DFT results

compound; space group; theory; remark; excess enthalpy over a mechanical mixture of P63/mmc KAu2 and P63/mmc NaAu2 [meV per atom]
ordered K0.25Na0.75Au2; P3m1; PBE+D3; doubtful: it includes the strain energy of another functional's geometry; 7.037